DFT results

With r2SCAN+rVV10, we obtain for NaAg2SeCl8 (P2/m) a formation enthalpy of -0.78 eV/atom.
With r2SCAN+rVV10, we obtain for C₁₄H₁₉NO₄ (P1̄) a distance to the convex hull of 262 meV per atom, a cohesion energy of 4.62 eV/atom and a ρ of 1.39 g cm⁻³.
Calculations on Bi₄Pd₂Rh (C2/m) with r2SCAN meta-GGA yield a Rh 4d PDOS at EF (states/eV/Rh atom) of 0.57, a Pd 4d PDOS at EF (states/eV/Pd atom) of 0.22, a Bi 6s PDOS at EF (states/eV/Bi atom) of 0.046 and a Bi 6p PDOS at EF (states/eV/Bi atom) of 0.44.
With r2SCAN+rVV10, we obtain for C₁₅H₁₆N₂O₄S (P1̄) a ΔE(VB1–VB2) of 0.00 eV.
Calculations on ULiKBr₆ (P3̄1c) with r2SCAN+U shifted to the HSE06 gap yield a n⊥c (λ = 589 nm) of 1.79 and a real part of the refractive index for E ∥ c at 589 nm of 1.77.
With r2SCAN meta-GGA, we obtain for AgIrLa₂Ge₄ (Amm2) a per-atom electron population of the occupied La(5d) states of 2.1, an occupied La 5d band centre relative to EF of -2.44 eV, a per-atom electron population of the occupied La(4f) states of 0.2, an occupied La 4f band centre relative to EF of -1.70 eV, a per-atom electron population of the occupied Ir(5d) states of 8.0 and an occupied Ir 5d band centre relative to EF of -2.97 eV.
With r2SCAN meta-GGA, we obtain for Sn₂Ga₃In₄ (C2/c) an average atomic basin volume of indium from Bader analysis of 25.7 Å3, an average atomic basin volume of gallium from Bader analysis of 20.6 Å3 and an average atomic basin volume of tin from Bader analysis of 28.0 Å3.
With r2SCAN+rVV10, we obtain for LiRb₂CsBr₄ (Cmcm) a distance to the convex hull of 34 meV per atom, a cohesion energy of 3.16 eV/atom and a ρ of 3.44 g cm⁻³.
With r2SCAN meta-GGA, we obtain for CuSr₂ (C2/m) a per-atom electron population of the occupied Cu(3d) states of 9.9 and an occupied Cu 3d band centre relative to EF of -2.91 eV.
Calculations on ZrNiSe₂ (P2/m) with r2SCAN meta-GGA yield an average partial charge on nickel by Bader partitioning of 0.14 e, an average partial charge on zirconium by Bader partitioning of 1.84 e and an average partial charge on selenium by Bader partitioning of -0.99 e.
With r2SCAN meta-GGA, we obtain for Cu₂LaSb₂ (Cmcm) a density of electronic states at εF of 0.25 per eV per atom.
Calculations on Mn₂Si (P6₃/mmc) with r2SCAN + spin-orbit coupling yield a magnetocrystalline anisotropy K of 1.51 MJ/m³, a magnetocrystalline anisotropy (MCA) of 0.18 meV per magnetic atom, an anisotropy field of 2.0 T, a κ (magnetic hardness) of 0.74, a theoretical maximum energy product of 682 kJ/m³ and a spin-only magnetisation of 1.85 T.
With r2SCAN shifted to the HSE06 gap, we obtain for CsYP2O7 (P21/c) a photon energy hν at the 1 per micron onset of direct absorption of 7.97 eV, a calculated E_onset − Eg of 1.03 eV, a photon energy hν at the 10 per micron onset of direct absorption of 8.19 eV, an α at 589 nm (direct transitions only) of 0.00 per μm and an ideal PCE at 0.5 μm absorber thickness (direct transitions only) of 0.0 %.
With r2SCAN meta-GGA, we obtain for OsRbF₆ (R3̄m) a formation enthalpy of -2.41 eV/atom.
With r2SCAN meta-GGA, we obtain for Pt₁₃Ni₂La₃ (P6/mmm) a per-atom electron population of the occupied La(5d) states of 2.0, an occupied La 5d band centre relative to EF of -3.36 eV, a per-atom electron population of the occupied La(4f) states of 0.2, an occupied La 4f band centre relative to EF of -2.15 eV, a per-atom electron population of the occupied Ni(3d) states of 8.8 and an occupied Ni 3d band centre relative to EF of -1.66 eV.
Calculations on VNpTlCl₆ (P3̄1c) with r2SCAN+U yield a formation enthalpy of -1.85 eV/atom.